Simulation summary

crystal, case, functional, remark, "E_VBM − E_VBM(wurtzite), aligned at the anions [eV]", "conduction band minimum relative to that of the wurtzite phase, anion-aligned [eV]"
"layered hexagonal AlN co-doped with 12.5 cat% Sr and 12.5 cat% Ge, held flat", "zero pressure, one Al₃₆Sr₆Ge₆N₄₈ SQS", HSE06 on r2SCAN+rVV10 geometries, not checked against measurements, 0.11, 0.21
B3-type ZnO:Al with cation-site occupancies of 8.33% Al and 4.17% compensating vacancies, "zero pressure, one Zn₄₂Al₄O₄₈ SQS", HSE06 on r2SCAN+rVV10 geometries, not checked against measurements, 0.06, -0.12
layered hexagonal (held flat) AlN with Zn on 4.17% of the cation sites and O on 4.17% of the anion sites, "stress-free, one quasi-random Al46Zn2N46O2 cell", HSE06 on r2SCAN+rVV10 geometries, not checked against measurements, 0.98, 0.36
rock salt Al0.75Sc0.25N with Ca on 4.17% of the cation sites and Hf on 4.17% of the cation sites, "stress-free, one quasi-random Al32Sc12Hf2Ca2N48 cell", HSE06 on r2SCAN+rVV10 geometries, not checked against measurements, 1.03, -0.78
"layered hexagonal GaN co-doped with 12.5 cat% Be and 12.5 cat% Ge, held flat", "zero pressure, one Ga₃₆Be₆Ge₆N₄₈ SQS", HSE06 on r2SCAN+rVV10 geometries, not checked against measurements, 0.66, -0.08
zinc blende polymorph of Al₀.₆₇Sc₀.₃₃N with an anion-site P fraction of 2.08%, "zero pressure, one Al₃₂Sc₁₆PN₄₇ SQS", HSE06 on r2SCAN+rVV10 geometries, not checked against measurements, -0.09, -0.62
"Li-P codoped zincblende AlN with 8.33% and 8.33% of the cations replaced, respectively", "zero pressure, one Al₄₀Li₄P₄N₄₈ SQS", HSE06 on r2SCAN+rVV10 geometries, not checked against measurements, 0.60, 0.18
zinc blende polymorph of GaN with an anion-site As fraction of 4.17%, "Ga₄₈N₄₆As₂ supercell, zero stress", HSE06 on r2SCAN+rVV10 geometries, not checked against measurements, -0.20, -0.31
zinc blende Zn0.67Mg0.33O with Se on 4.17% of the anion sites, "stress-free, one quasi-random Zn32Mg16O46Se2 cell", HSE06 on r2SCAN+rVV10 geometries, not checked against measurements, 0.03, -0.12
zinc blende ZnO with Li on 8.33% of the cation sites and Y on 8.33% of the cation sites, "stress-free, one quasi-random Zn40Li4Y4O48 cell", HSE06 on r2SCAN+rVV10 geometries, not checked against measurements, -0.05, -0.12
"ZnO in the flat-layer P6_3/mmc-type hexagonal structure (planarity imposed), cation sites 4.17% occupied by Ce and 4.17% vacant for charge neutrality", "zero pressure, one Zn₄₄Ce₂O₄₈ SQS", HSE06 on r2SCAN+rVV10 geometries, not checked against measurements, -0.10, -0.04
"Al₀.₆₇Sc₀.₃₃N with 2.08% of anion sites occupied by As, in the layered hexagonal form held flat", "zero pressure, one Al₃₂Sc₁₆N₄₇As SQS", HSE06 on r2SCAN+rVV10 geometries, not checked against measurements, 1.05, -0.37
Ga/Y co-doped rocksalt AlN with 12.5% Ga and 12.5% Y on the cation sites, "zero pressure, one Al₃₆Ga₆Y₆N₄₈ SQS", HSE06 on r2SCAN+rVV10 geometries, not checked against measurements, 0.68, 0.13
zinc blende Al0.75Sc0.25N with Mg on 2.08% of the cation sites and Zr on 2.08% of the cation sites, "stress-free, one quasi-random Al34Sc12ZrMgN48 cell", HSE06 on r2SCAN+rVV10 geometries, not checked against measurements, 0.03, -0.93